Calculated properties

| crystal | space group | case | theory | remark | result | measured |
|---|---|---|---|---|---|---|
| rhombohedral GaS | R-3m | point defect Hg_Ga, 1 in 14 | HSE06+D3(BJ) | doubtful: it includes the strain energy of another functional's geometry | energy of substitution 2.09 eV | - |
| scheelite VEuO4 | - | (001) slab, 11.3 Å film | r2SCAN | - | highest spin magnetic moment among all atomic sites 6.051 Bohr magnetons | - |
| layered NbLiO2 | - | point defect Pd_Nb, 1 in 8 | HSE06 | - | total magnetization of the cell 1 Bohr magnetons; highest spin magnetic moment among all atomic sites 0.190 Bohr magnetons | - |
| tetragonal Sn2Ag2Ba | I4/mmm | - | HSE06 | - | density of states N(E) averaged over approximately EF ± 0.4 eV 0.334 states/eV per atom | - |
| InAl2AsSb2 | Imm2 | - | HISS+SOC | - | computed minimum direct band gap 1.640 eV | - |
| rhombohedral Cu2Au3 | R-3m | - | r2SCAN | - | a-axis length 2.865 angstrom; c-axis lattice parameter 32.53 angstrom | - |
| monoclinic NiFeB2 | P21/m | (010) slab, 4.5 Å film | r2SCAN | - | density of states N(E) averaged over approximately EF ± 0.2 eV 0.432 states/eV per atom; spin polarization near EF 10.73 %; highest spin magnetic moment among all atomic sites 2.170 Bohr magnetons | - |
| rhombohedral Sc2Te3 | R-3 | (11-20) slab, 7.0 Å film | r2SCAN+SOC | doubtful: it includes the strain energy of another functional's geometry | specific surface energy 0.53 J m-2 | - |
| L10 IrV | P4/mmm | point defect Ga_Ir, 25% Ga | r2SCAN | - | density of states N(E) averaged over approximately EF ± 0.4 eV 0.870 states/eV per atom | - |
| tetragonal Zr4HfCN4 | I4mm | point defect Pb_Zr (site 3 of 4), 1 in 20 | OFR2 | - | density of states N(E) averaged over approximately EF ± 0.4 eV 0.280 states/eV per atom | - |
| monoclinic Pd3La2Ge5 | C2/c | - | HSE06 | - | density of states N(E) averaged over approximately EF ± 0.4 eV 0.279 states/eV per atom | - |
| tetragonal CdAgCsTe2 | I-4m2 | - | r2SCAN | - | formation energy -0.73 eV per atom | - |
| monoclinic Ni2Hf3Si4 | C2/m | (110) slab, 10.7 Å film | r2SCAN | - | computed energy band gap 0.00 eV | - |
| rhombohedral SnInSb | R3m | (11-20) slab, 8.5 Å film | PET-MAD-S 1.6 (machine-learned potential) | - | specific surface energy 0.33 J m-2 | - |
| NiSe2 | - | two-dimensional (2D) nanosheet | HSE06 | - | E_vac − E_CBM 4.72 eV | - |
| HfNbNiGe2 | C2/m | - | r2SCAN | - | a-axis length 9.646 angstrom; unit cell dimension b 3.899 angstrom; c-axis lattice parameter 9.458 angstrom | - |
| Ag2PbSnCl6 | R3 | neutral Ag vacancy (site 1 of 2), 30-atom cell | r2SCAN+rVV10 | - | total magnetization of the cell 1 Bohr magnetons; highest spin magnetic moment among all atomic sites 0.272 Bohr magnetons | - |
| trigonal Sn3Hf2S10 | P-3m1 | point defect V_Hf (q = 0), 45-atom cell, from the pure elements | r2SCAN+D3(BJ)-ATM | - | formation energy E_f 7.89 eV | - |
| HfTiSi4 | Pmma | (100) surface, 9.0 Å film | LDA | - | density of states N(E) averaged over approximately EF ± 0.2 eV 0.373 states/eV per atom | - |
| monoclinic InMgCsAs2 | C2/m | - | AM05 | - | electron effective mass m* 0.16 m_0 | - |
| Y2BiO2 | I4/mmm | Hf substituting for Y, 1 in 10 | r2SCAN | - | density of states N(E) averaged over approximately EF ± 0.4 eV 0.122 states/eV per atom | - |
| Mg2MnCl6 | - | neutral Mg-on-Cl antisite (next to 2 Mg and 1 Mn) in a sheet, 27-atom cell | LDA | - | total magnetization of the cell 14 Bohr magnetons; highest spin magnetic moment among all atomic sites 4.243 Bohr magnetons | - |
| tetragonal AgNbHf2 | P4/mmm | - | PBEsol | - | density of states N(E) averaged over approximately EF ± 0.2 eV 0.956 states/eV per atom; average band velocity magnitude at EF 3.746 10⁵ m/s; GH 30.09 GPa; isotropic Young's modulus in the Voigt–Reuss–Hill (VRH) scheme 83.74 GPa; C11 152.5 GPa; C12 143.8 GPa | - |
| monoclinic Lu2GeSiO7 | Cm | point defect V_O (q = 0) (site 3 of 5), 33-atom cell, from the pure elements | PBEsol | - | formation energy E_f 4.23 eV | - |
| LuH3 | P-3c1 | Ca substituting for Lu, 1 in 6 | HSE06 | - | computed electronic gap between occupied and empty levels 0.000 eV | - |
| orthorhombic AlCuZr | Imma | point defect Hf_Zr, 25% Hf | LDA (VWN) | - | density of states N(E) averaged over approximately EF ± 0.4 eV 0.945 states/eV per atom | - |
| HgO | P3221 | Zn substituting for Hg, 1 in 12 | HSE06+D3 | - | computed largest spacing between adjacent energy levels near the Fermi level 2.302 eV; computed electronic gap between occupied and empty levels 2.302 eV | undoped HgO (montroydite, Pnma): band gap 1.9 eV |
| D022 TaPd3 | I4/mmm | - | r2SCAN | - | a-axis length 3.893 angstrom; c-axis lattice parameter 8.012 angstrom | a = 3.88, c = 7.978 Å (D022) |
| orthorhombic Ga2Sc3N5 | Immm | (001) slab, 7.7 Å film | HSE06 | - | computed minimum direct band gap 0.913 eV | - |
| Pd4Te | P-421c | (001) surface, 11.5 Å film | HSE06 | doubtful: it includes the strain energy of another functional's geometry | specific surface energy 1.19 J m-2 | - |
| monoclinic CrNa2F4 | P21/c | point defect Br_F (3-fold site), 1 in 16 | LDA | - | total magnetization of the cell 16 Bohr magnetons; highest spin magnetic moment among all atomic sites 3.990 Bohr magnetons | - |
| Cu4Pt | - | (001) thin film, about 7 Å thick, with Co for the outermost Cu | r2SCAN | - | workfunction 4.86 eV | - |